DFT results

Calculations on migration of the Si_Zn–V_Zn pair in wurtzite zinc oxide (net charge 0) with RPA+ on HSE06's orbitals (remark: this method missed its lab check) yield an activation energy for migration in the (0 0 1) plane of 2.66 eV.

Calculations on the (110) surface of Sr6Cr2RuO12 in C2/m (ending in Sr over O, CrO, O, Sr, O, Sr, O and RuO) with r2SCAN meta-GGA yield a vacuum work function of 2.82 eV.

With r2SCAN meta-GGA, we obtain for the (11-26) surface of MgTiN2 in R-3m (ending in N over MgTi) a specific surface energy of 2.13 J/m^2.

With r2SCAN meta-GGA, we obtain for NdP5(100) in P21/m, No. 11 (outermost layer Nd, subsurface 3 P, from the bulk band edges) (remark: 4f levels left out) an ionization energy of 3.90 eV.

Calculations on HgSeSn(111) in Cmme, No. 67 (outermost layer Hg, subsurface Sn) with r²SCAN+rVV10 yield a vacuum work function of 4.02 eV.

Calculations on a F atom occupying an O lattice site (FO) in Co3O6Y in C2/m, No. 12 (8j site at (0.23, 0.33, 0.69)) with r²SCAN with HSE06 band edges (remark: further charges may be stable) yield a luminescence band width at 300 K for capture of a hole by the defect with charge 0 of 0.49 eV.

With HSE06 hybrid DFT, we obtain for a C atom occupying an O lattice site (CO) in β-lithium phosphate in Pmn21, No. 31 (4b site (0.21, 0.69, 0.4)) a (-2/-1) double acceptor level above the valence band of 6.31 eV and a (-2/-1) double acceptor level below the conduction band of 1.70 eV.

With HSE06 hybrid DFT, we obtain for a C atom occupying an O lattice site (CO) in beta-lead(II) oxide in Pbcm, No. 57 a (+3/+4) transition level above the valence band of 0.54 eV and a (+3/+4) transition level below the conduction band of 2.41 eV.

With r²SCAN+rVV10 with HSE06 band edges, we obtain for a missing Te atom (VTe) in Bi2O10Te2W in C2/c, No. 15 (remark: further charges may be stable) an unpaired electron number in the q = +2 state of 0.00, an unpaired electron number in the q = +1 state of 1, an unpaired electron number in the q = 0 state of 2 and an unpaired electron number in the q = -4 state of 0.00.

With r²SCAN with HSE06 band edges, we obtain for a Hf antisite on the Sr site (HfSr) in perovskite strontium hafnium sulfide (under the most favorable growth conditions for the defect) (remark: further charges may be stable) a defect formation energy E^f for a mid-gap Fermi level of -0.35 eV.

Calculations on the (111) face of iron trialuminide (FeAl3) in P42/mnm, No. 136 (outermost layer a half-occupied layer of Al, subsurface Al) with r2SCAN meta-GGA yield a specific surface energy of 1.87 J/m^2.

With r2SCAN meta-GGA, we obtain for P migration by the interstitial mechanism in SiGe (ordered zinc-blende, charge -1) a migration barrier in all three dimensions of 0.67 eV.

With r2SCAN meta-GGA, we obtain for a random substitutional alloy of Y0.75Sc0.25B2 in P6/mmm, No. 191 a ⟨d_NN(Y–B)⟩ of 2.68 Å and a ⟨d_NN(Sc–B)⟩ of 2.64 Å.

With HSE06 hybrid DFT, we obtain for a K atom occupying an In lattice site (KIn) in indium gallium zinc oxide (ZnInGaO4) in R3m, No. 160 (remark: further charges may be stable) a (-2/-1) double acceptor level above the valence band of 0.99 eV and a (-2/-1) double acceptor level below the conduction band of 2.03 eV.

With r²SCAN+rVV10 with HSE06 band edges, we obtain for an In atom occupying a Cd lattice site (InCd) in CdCu2SSnTe3 in Cm, No. 8 (under the most favorable growth conditions for the defect) a defect formation energy E^f for a mid-gap Fermi level of 0.35 eV.

With r²SCAN with HSE06 band edges, we obtain for a Si atom occupying a Ga lattice site (SiGa) in AlGa3P4 in I-42m, No. 121 (lattice site 2a (0 0 0), growth environment most favourable for its incorporation) a defect formation energy ΔH_D,q (q = +1, E_F = E_V) of -1.00 eV, a defect formation energy ΔH_D,q (q = 0, E_F = E_V) of 1.24 eV and a defect formation energy ΔH_D,q (q = -1, E_F = E_V) of 3.71 eV.